Computed values

When Ni4Co3 (I4/mmm) (at p = 4 GPa) is calculated with PET-OMat-S (machine-learned potential), the mean atomic volume is 10.6 Å3/atom.
When LaAg4Al3 (R-3m) is calculated with r²SCAN, the mean atomic volume is 19.7 Å3/atom.
When BiIn2Sb (P-4m2) is calculated with LDA, the mean atomic volume is 35.6 Å3/atom.
We ran r²SCAN on CdBa3O4 (Cmmm) and found that its mean atomic volume is 19.5 Å3/atom.